Calculations on Al on Zr's site next to W on Hf's site in HfZrO4 (Pc) (polar orthorhombic phase, Hf and Zr in alternate (001) planes, charge -2, spin 3/2, about C1 symmetry, nucleus: Zr with 7 O at 2.05 to 2.24 Å, 3.42 Å from the atom with the most spin) with PBEsol on HSE06 geometries (remark: hardly checked against measurements for such a metal; the isotropic part is numerically unsure by about 3 MHz; the isotropic part lacks core polarization) yield an a<sub>iso</sub>(⁹¹Zr) of -6.55 MHz.

Calculations on the Cl–H complex (Cl<sub>O</sub>–H<sub>i</sub>) in baddeleyite (zirconia) (charge -1, spin 1/2, on the O site with 3 Zr at a mean 2.09 Å, about C1 symmetry, nucleus: Zr with 6 O at 2.12 to 2.30 Å and 1 Cl at 2.47 Å, with the most spin) with PBEsol on HSE06 geometries (remark: hardly checked against measurements for such a metal; much of the isotropic part may be the PAW potential's error; the isotropic part is numerically unsure by about 3 MHz; the orbital term is left out, and may be large; the isotropic part lacks core polarization) yield an a<sub>iso</sub>(⁹¹Zr) of 43.2 MHz.